DFT results

Within r2SCAN, Cd3S2Te(100) (Imm2, orthorhombic) (6.4 Å thin film) is found to have a surface energy σ of 0.4 J/m2.